DFT results

PET-OMat-S (machine-learned potential) gives the neutral iridium vacancy (V_Ir) (next to 8 Ir and 4 Ni) in RuIr6Ni (P4/mmm) (32 atoms per supercell, pure elements as reference) a formation enthalpy of 2.06 eV.

PET-MAD-S 1.6 (machine-learned potential) predicts that a neutral molybdenum-on-palladium antisite (Mo_Pd) (5-fold site) in MoPd2Ge3 (Pmc21) (24 atoms per supercell, pure elements as reference) has a formation enthalpy of 1.88 eV.

PET-OMAD-S (machine-learned potential) predicts that the neutral sulfur vacancy (V_S) (site 2 of 2) in TiMo3S2Se6 (P3m1) (48 atoms per supercell, pure elements as reference) (remark: doubtful: it includes the strain energy of another functional's geometry) has a formation enthalpy of 3.40 eV.

DFT (r2SCAN) predicts that the neutral potassium vacancy (V_K) in K4AgAuP2 (C2/m) (32 atoms per supercell, pure elements as reference) has a formation enthalpy of 1.50 eV.

r2SCAN+SOC predicts that a neutral aluminum-on-platinum antisite (Al_Pt) in PtAgCuAl9 (P4mm) (48 atoms per supercell, pure elements as reference) (remark: doubtful: it includes the strain energy of another functional's geometry) has a formation enthalpy of 1.69 eV.

hybrid DFT (HSE06) predicts that a neutral Te vacancy in CoGeTe (Pbca) (24-atom cell, from the pure elements) (remark: doubtful: it includes the strain energy of another functional's geometry) has a formation enthalpy of 3.43 eV.

r2SCAN+D3(BJ)-ATM predicts that the neutral barium vacancy (V_Ba) (site 3 of 3) in Ba4SeTe3 (Pmmm) (32 atoms per supercell, pure elements as reference) (remark: doubtful: it includes the strain energy of another functional's geometry) has a formation enthalpy of 7.04 eV.

r2SCAN+D3(BJ) gives a neutral Pt-on-Se antisite (site 4 of 6) in Hf4PtSe6Te4 (P3m1) (45-atom cell, from the pure elements) a formation enthalpy of 2.05 eV.

SOGGA gives a neutral Y-on-Ca antisite (next to 3 Ca, 12 Ni and 1 Y) in Ca3YNi8 (Cm) (36-atom cell, from the pure elements) (remark: doubtful: it includes the strain energy of another functional's geometry) a formation enthalpy of -0.88 eV.

DFT (PBEsol) predicts that the neutral platinum vacancy (V_Pt) (site 4 of 4) in Y2Pt9Ag (P4/mmm) (24 atoms per supercell, pure elements as reference) (remark: doubtful) has a formation enthalpy of 1.28 eV.

MS-PBEl gives the neutral selenium vacancy (Vac_Se) (next to 1 Mo and 2 V) in WMo2VSe8 (Pmm2) (24 atoms per supercell, pure elements as reference) (remark: doubtful: it includes the strain energy of another functional's geometry) a formation enthalpy of 2.05 eV.

DFT (r2SCAN) gives the neutral zinc vacancy (V_Zn) in Cs2SnZn2Te4 (P-1) (27 atoms per supercell, pure elements as reference) (remark: doubtful: it includes the strain energy of another functional's geometry) a formation enthalpy of 1.03 eV.

DFT (PBEsol) predicts that the neutral silver vacancy (V_Ag) in ZrAg3S4 (P-43m) (32 atoms per supercell, pure elements as reference) has a formation enthalpy of 1.37 eV.

MACE-MPA-0 (machine-learned potential) predicts that a neutral germanium-on-cobalt antisite (Ge_Co) in Fe6CoGe (P4/mmm) (32 atoms per supercell, pure elements as reference) has a formation enthalpy of -0.44 eV.

DFT (PBEsol) predicts that the neutral aluminum vacancy (V_Al) (site 1 of 3) in Y4PtAl3 (Pmm2) (32 atoms per supercell, pure elements as reference) has a formation enthalpy of 1.26 eV.

PET-OMat-S (machine-learned potential) predicts that a neutral Br vacancy (2-fold site) in KBr3 (R-3m) (32-atom cell, Br-rich) has a formation enthalpy of 1.09 eV.

DFT (r2SCAN) predicts that the neutral antimony vacancy (V_Sb) (site 1 of 2) in In7PAs4Sb2 (R3m) (42 atoms per supercell, pure elements as reference) (remark: doubtful) has a formation enthalpy of 1.81 eV.

hybrid DFT (HSE06) gives a neutral Pb vacancy (next to 1 S and 3 Te) in Pb3Cd5S6Te2 (Cm) (32-atom cell, from the pure elements) a formation enthalpy of 1.19 eV.

DFT (r2SCAN) predicts that neutral carbon at an interstitial site (C_i) in SrCrNiP2 (I-4m2) (25 atoms per supercell, pure elements as reference) has a formation enthalpy of 1.14 eV.

rVV10 gives the neutral hafnium vacancy (V_Hf) (site 1 of 2) in Hf2Ta2SSe7 (P3m1) (36 atoms per supercell, pure elements as reference) a formation enthalpy of 6.01 eV.

DFT (LDA) predicts that neutral hydrogen at an interstitial site (H_i) in MnGeCl4 (C2/m) (36 atoms per supercell, pure elements as reference) (remark: doubtful: it includes the strain energy of another functional's geometry) has a formation enthalpy of 0.95 eV.

PET-OMat-S (machine-learned potential) gives a neutral selenium-on-tellurium antisite (Se_Te) (site 1 of 2) in Zn5Se3Te2 (R3m) (40 atoms per supercell, pure elements as reference) a formation enthalpy of -0.53 eV.

DFT (r2SCAN) gives the neutral scandium vacancy (V_Sc) (next to 12 Al and 4 Sc) in LaSc3Al8 (Cm) (36 atoms per supercell, pure elements as reference) a formation enthalpy of 2.64 eV.

DFT (r2SCAN) predicts that a neutral gallium-on-antimony antisite (Ga_Sb) in Ca4GaSb (P4/mmm) (24 atoms per supercell, pure elements as reference) has a formation enthalpy of 2.64 eV.

vdW-DF2 predicts that neutral carbon at an interstitial site (C_i) in MgCu9In2 (C2/m) (36 atoms per supercell, pure elements as reference) (remark: doubtful: it includes the strain energy of another functional's geometry) has a formation enthalpy of 2.95 eV.

DFT (r2SCAN) gives the neutral antimony vacancy (V_Sb) (next to 1 Ga and 3 In) in In4GaAs3Sb2 (Cm) (30 atoms per supercell, pure elements as reference) a formation enthalpy of 2.00 eV.

PET-MAD-S 1.6 (machine-learned potential) gives a neutral tantalum-on-antimony antisite (Ta_Sb) in Ti5TaSb2 (P-4m2) (32 atoms per supercell, pure elements as reference) a formation enthalpy of 1.66 eV.

DFT (PBEsol) predicts that the neutral nickel vacancy (V_Ni) in σ-Ni2P2O7 (44 atoms per supercell, pure elements as reference) (remark: not the ground state) has a formation enthalpy of 2.29 eV.

hybrid DFT (HSE06) gives the neutral cesium vacancy (V_Cs) (site 1 of 2) in Cs3As2Cl9 (P-3m1) (28 atoms per supercell, pure elements as reference) (remark: doubtful: it includes the strain energy of another functional's geometry) a formation enthalpy of 4.99 eV.

DFT (PBEsol) predicts that the neutral gold self-interstitial (Au_i) in Au5Ag7 (Pmm2) (in the silver-rich limit, using a cell of 36 atoms) has a formation enthalpy of 3.93 eV.

rev-vdW-DF2 predicts that a neutral O vacancy (site 1 of 2) in BaSrW2O8 (I-4m2) (36-atom cell, from the pure elements) (remark: doubtful: it includes the strain energy of another functional's geometry) has a formation enthalpy of 5.36 eV.

rMS-RPBEl predicts that a neutral vanadium-on-strontium antisite in SrAgVO4 (P21/m) (28 atoms per supercell, pure elements as reference) (remark: doubtful: it includes the strain energy of another functional's geometry) has a formation enthalpy of 3.10 eV.